Formula	Space group	Functional	Result
SrIn2As2	P63/mmc	r2SCAN+rVV10	Sr-site V_zz 0.42 ×10²¹ V/m²; electric field gradient asymmetry η at the strontium nucleus 0.00; magnitude of C_Q(Sr) 3.11 MHz; highest Sr NQR frequency 0.518 MHz; In-site V_zz -10.5 ×10²¹ V/m²; electric field gradient asymmetry η at the indium nucleus 0.00
Fe₄TaSc	F4̄3m, #216	DFT (r2SCAN)	Sc-site V_zz 0.00 ×10²¹ V/m²; Ta-site V_zz 0.00 ×10²¹ V/m²; Fe-site V_zz -5.92 ×10²¹ V/m²; electric field gradient asymmetry η at the iron nucleus 0.00
MnNaSi₂O₆ pyroxene	-	r2SCAN+U	Na-site V_zz 1.20 ×10²¹ V/m²; electric field gradient asymmetry η at the sodium nucleus 0.63; magnitude of C_Q(Na) 3.02 MHz; highest Na NQR frequency 1.60 MHz; Mn-site V_zz -4.48 ×10²¹ V/m²; electric field gradient asymmetry η at the manganese nucleus 0.06
VPaCd₂O₆	R3, #146	DFT (r2SCAN)	V-site V_zz 8.02 ×10²¹ V/m²; electric field gradient asymmetry η at the vanadium nucleus 0.00; magnitude of C_Q(V) 10.1 MHz; highest V NQR frequency 2.16 MHz
SnMnBiO₆	Pc, #7	r2SCAN+U	Bi-site V_zz 17.2 ×10²¹ V/m²; electric field gradient asymmetry η at the bismuth nucleus 0.95; magnitude of C_Q(Bi) 176 MHz; highest Bi NQR frequency 27.0 MHz; Mn-site V_zz 7.01 ×10²¹ V/m²; electric field gradient asymmetry η at the manganese nucleus 0.56
ZnFeGe₄	I4/mcm, #140	DFT (r2SCAN)	Fe-site V_zz -1.12 ×10²¹ V/m²; electric field gradient asymmetry η at the iron nucleus 0.00; Zn-site V_zz -6.86 ×10²¹ V/m²; electric field gradient asymmetry η at the zinc nucleus 0.00; magnitude of C_Q(Zn) 20.2 MHz; highest Zn NQR frequency 6.07 MHz
CoCrY₂Si₂C	Cm, #8	DFT (r2SCAN)	Cr-site V_zz -4.34 ×10²¹ V/m²; electric field gradient asymmetry η at the chromium nucleus 0.18; magnitude of C_Q(Cr) 15.7 MHz; highest Cr NQR frequency 7.92 MHz; Co-site V_zz 2.05 ×10²¹ V/m²; electric field gradient asymmetry η at the cobalt nucleus 0.45
NpTl₂O₄	I4/mmm, #139	r2SCAN+U	Tl-site V_zz -3.56 ×10²¹ V/m²; electric field gradient asymmetry η at the thallium nucleus 0.00
Al₂Pd₉Ti	P4/mmm, #123	DFT (r2SCAN)	Ti-site V_zz -0.16 ×10²¹ V/m²; electric field gradient asymmetry η at the titanium nucleus 0.00; magnitude of C_Q(Ti) 0.985 MHz; highest Ti NQR frequency 0.211 MHz; Al-site V_zz 0.05 ×10²¹ V/m²; electric field gradient asymmetry η at the aluminum nucleus 0.00
PuTl₃Rb₂O₆	C2/m, #12	r2SCAN+U	Rb-site V_zz 5.52 ×10²¹ V/m²; electric field gradient asymmetry η at the rubidium nucleus 0.37; magnitude of C_Q(Rb) 17.8 MHz; highest Rb NQR frequency 9.12 MHz
CuNiSb₄	P2₁/c, #14	DFT (r2SCAN)	Ni-site V_zz -2.25 ×10²¹ V/m²; electric field gradient asymmetry η at the nickel nucleus 0.12; magnitude of C_Q(Ni) 8.83 MHz; highest Ni NQR frequency 4.43 MHz; Cu-site V_zz -1.07 ×10²¹ V/m²; electric field gradient asymmetry η at the copper nucleus 0.03
WFeLa₃O₆S₃	P6₃/m, #176	DFT (r2SCAN)	S-site V_zz -5.03 ×10²¹ V/m²; electric field gradient asymmetry η at the sulfur nucleus 0.96; magnitude of C_Q(S) 8.44 MHz; highest S NQR frequency 4.83 MHz